diffusion of the Al vacancy along the (101)[010] symmetric tilt grain boundary in θ-CuAl2 by PBEsol (remark: not checked against measurements; a lower structure of the clean boundary exists) -> energy of the defect at the boundary minus that of the same defect in bulk CuAl₂ -0.58 eV